First-principles data

crystal & system & method & remark & d_min(Si–Ni) [Å] & longest Si–Ni bond length [Å] & bond distance R(Si–Si) [Å] & Si–Si_ads bond length [Å] \\
\hline
pristine (010) facet of Pnma NiSi (smallest lattice constant b) & surface Si atom (bonded to 4 Ni and Si, and to Si of the adsorbate; 0.1 Å above the adsorbate-free surface's top heavy atom) beside reacted SiBr4 (split into Br3Si (on Ni and Si) and Br (on Si)), at a coverage of 0.89/nm² & r2SCAN+rVV10 & the thin slab distorts; the surface is metastable, as it has a lower form; other products may be lower & 2.32 & 2.41 & 2.45 & 2.33 \\